Simulation summary

crystal  symmetry  functional  resistivity × MFP, worst axis [×10⁻¹⁶ Ω m²]
Au5Zn2  Ibam  r²SCAN  17.4